Compound; Symmetry; Functional; Remark; Hole effective mass m_h* harmonically averaged over directions [m0]
CaPbSO6; P312; GGA-PBEsol; doubtful; 4.408
Pb3ZnSSe3; No. 38; r2SCAN meta-GGA; -; 0.436